Computed values

According to r2SCAN, HfRuPtGa (space group I-4m2) has a principal EFG component Vzz at the Hf site of -4.19 ×10²¹ V/m², an absolute value of the nuclear quadrupole coupling constant of hafnium of 342 MHz and a highest Hf NQR frequency of 73.2 MHz.

At the r2SCAN level, Ba2CaO6Pd3 (space group Fmmm, no. 69) (at 300 kelvin) shows a median vg (heat carriers, highest-κ direction) of 1.7 km s⁻¹ and a median lifetime of phonons carrying heat along the best-conducting direction of 3.2 ps.

At the r²SCAN+rVV10 with HSE06 band edges level, P-62m CaAgAs(0001) on R-3m BaNiF6(11-20) shows a conduction band step from the substrate to the film of -0.09 eV.

At the r2SCAN level, Ge2IrRhSr (space group P4/nmm, no. 129) shows a principal EFG component Vzz at the Rh site of 3.35 ×10²¹ V/m².

According to r²SCAN + spin-orbit coupling, LaFe2P2 (space group I4/mmm) has a Fe orbital moment for magnetization along [1 −1 0] of 0.066 μ_B and an iron orbital moment m_orb for S ∥ c of 0.057 μ_B.

According to r2SCAN, Mg2PdAu4Zn (space group P4/mmm) has an absolute value of the nuclear quadrupole coupling constant of gold of 111 MHz and a highest Au NQR frequency of 59.0 MHz.

At the r²SCAN + spin-orbit coupling level, N2O3Ti3 (space group Cm, no. 8) shows an intrinsic σ/τ along the most conductive axis at 900 K of 0.00015 ×10¹⁸ per Ω m s, a second-largest eigenvalue of the σ/τ tensor at zero doping and 900 K of 3.1e-05 ×10¹⁸ per Ω m s and a smallest eigenvalue of the σ/τ tensor at zero doping and 900 K of 1.2e-05 ×10¹⁸ per Ω m s.

According to r²SCAN+rVV10, AsBi2Sr5 (space group Pnma, no. 62) has a magnetization M of 0.00 μB/atom.

At the GW (G0W0 from r²SCAN) level, Co5Nb4Sb5 (space group I-4, no. 82) shows a calculated energy band gap of 1.24 eV.

At the r2SCAN level, Ba3Ag2 (space group R-3) shows a plasma frequency of 1.69 eV, a root-mean-square Fermi velocity of 2.15 ×10⁵ m/s, a product of resistivity and mean free path of 40.1 ×10⁻¹⁶ Ω m², a smallest principal plasma frequency of 1.67 eV, a max. plasma freq. of 1.75 eV and a ρλ product along the best axis of 37.0 ×10⁻¹⁶ Ω m².

According to r2SCAN, Sr3Au2Al4 (space group C2/m) has a principal EFG component Vzz at the Au site of 38.0 ×10²¹ V/m², an Au-site field-gradient asymmetry parameter of 0.35, an absolute value of the nuclear quadrupole coupling constant of gold of 503 MHz and a highest Au NQR frequency of 256 MHz.

At the r²SCAN + spin-orbit coupling level, FeMoNi2 (space group I4/mmm, no. 139) shows a magnetocrystalline anisotropy coefficient of 1.72 MJ/m³, an E_MAE of 0.51 meV per magnetic atom, an anisotropy field of 10 T, a dimensionless magnetic hardness (κ) of 3.45 and a theoretical (BH)_max of 36 kJ/m³.

At the r2SCAN level, Al2GaHf3Ir2Ni (space group Amm2, no. 38) shows an absolute value of the nuclear quadrupole coupling constant of iridium of 877 MHz and a highest Ir NQR frequency of 442 MHz.

At the r2SCAN level, Pd7AuSb2 (space group I4/mmm) shows a principal EFG component Vzz at the Au site of 1.50 ×10²¹ V/m², an Au-site field-gradient asymmetry parameter of 0.00, an absolute value of the nuclear quadrupole coupling constant of gold of 19.8 MHz and a highest Au NQR frequency of 9.92 MHz.

According to r²SCAN + spin-orbit coupling, holes in Bi7O5F11 (space group C2) (remark: The holes are so heavy that they may hop rather than move in bands, which the calculation assumes) has a peak τ-scaled power factor σS²/τ at 900 K of 8.8 ×10¹⁰ W/(m K² s).

At the r²SCAN + spin-orbit coupling level, Nb2Co3Ru3 (space group Pmmm) shows a magnetocrystalline anisotropy coefficient of 0.034 MJ/m³ and an E_MAE of 0.0077 meV per magnetic atom.

At the HSE06 + spin-orbit coupling level, the junction between Ga0.8125In0.1875N and GaN, (0001) orientation, at the in-plane lattice constant of ZnO (remark: this method failed a lab check: barrier for holes) shows a valence band step from the second layer to the first layer of 0.095 eV.

According to r²SCAN+rVV10, P3121 Te(10-10) on P42/nmc HfO2(001) has a dipole-induced potential shift at the interface of -0.34 eV.

At the r²SCAN+rVV10 level, Au2CsPuSb2 (space group P-3m1, no. 164) shows a mean atoms-in-molecules (AIM) basin volume for Cs of 39.7 Å³, a mean atoms-in-molecules (AIM) basin volume for Pu of 21.7 Å³, a mean atoms-in-molecules (AIM) basin volume for Au of 28.3 Å³ and a mean atoms-in-molecules (AIM) basin volume for Sb of 32.7 Å³.

According to r²SCAN+U, B2CoO6Sr2 (space group C2/m, no. 12) (at 300 kelvin) has an a-axis lattice thermal conductivity of 3.5 W m-1 K-1, a κL along b of 3.7 W m-1 K-1 and a lattice thermal conductivity along the c axis of 3.3 W m-1 K-1.

According to r2SCAN, NNiSr (space group P42/mmc, no. 131) has a magnetization M of 0.00 μB/atom.

At the r²SCAN+rVV10 with HSE06 band edges level, the BaTiF6 (10-10)/orthorhombic BiVO4 (010) heterojunction (remark: this method missed its lab check) shows a conduction band step from the substrate to the film of 0.56 eV.

At the r2SCAN level, recoil-free γ-ray resonance absorption by iridium-193 in CaGe2IrMg (space group I-4m2, no. 119) shows a QS(Ir) of -0.38 mm/s, a principal EFG component Vzz at the Ir site of -2.47 ×10²¹ V/m² and an Ir-site field-gradient asymmetry parameter of 0.00.

According to r²SCAN + spin-orbit coupling, free carriers (electrons) in Bi2O9W2 (space group Pbcn, no. 60) has a thermopower at 300 K for a doping level of 1e+18 cm⁻³ of -576 μV K⁻¹, a thermopower at 300 K for a doping level of 1e+19 cm⁻³ of -378 μV K⁻¹, a thermopower at 300 K for a doping level of 1e+20 cm⁻³ of -181 μV K⁻¹ and a thermopower at 300 K for a doping level of 1e+21 cm⁻³ of -45 μV K⁻¹.

According to r²SCAN + spin-orbit coupling, AgAu4V (space group Pmmm, no. 47) has a vanadium orbital moment m_orb for S ∥ c of 0.035 μ_B and an orbital moment μL of V for b-axis magnetisation of 0.005 μ_B.

At the HSE06 level, CsPa2S5 (space group Immm, no. 71) shows a calculated energy band gap of 0.89 eV.

According to r²SCAN with HSE06 band edges, Gd on Si's site in zinc-blende GeSi (space group F-43m) (in the growth that favours it most) has a formation energy (EF = Eg/2) of 3.83 eV.

According to DD-RSH-CAM, a H_i center in ullmannite-type BiIrS (remark: further charges may be stable) has a (+/-) CTL above the VBM of 1.04 eV and a (+/-) CTL below the CBM of 0.16 eV.

According to r2SCAN, Ga2MnS2Se2 (space group P1, no. 1) has a √⟨u²⟩ per Cartesian component for Mn at 298 K of 0.115 angstrom, a √⟨u²⟩ per Cartesian component for Ga at 298 K of 0.104 angstrom, a √⟨u²⟩ per Cartesian component for Se at 298 K of 0.105 angstrom and a √⟨u²⟩ per Cartesian component for S at 298 K of 0.107 angstrom.

According to r2SCAN, Au2Pd6Si (space group Amm2, no. 38) has a principal EFG component Vzz at the Au site of -4.98 ×10²¹ V/m², an Au-site field-gradient asymmetry parameter of 0.14, an absolute value of the nuclear quadrupole coupling constant of gold of 65.9 MHz, a highest Au NQR frequency of 33.0 MHz and a Si-site field-gradient asymmetry parameter of 0.09.

At the r²SCAN + spin-orbit coupling level, Ni2PtV (space group I-4m2, no. 119) shows a magnetocrystalline anisotropy coefficient of 0.15 MJ/m³ and an E_MAE of 0.046 meV per magnetic atom.

According to r2SCAN, PtCu2Zn (space group Pmmn) has a principal EFG component Vzz at the Pt site of -4.59 ×10²¹ V/m² and a Pt-site field-gradient asymmetry parameter of 0.52.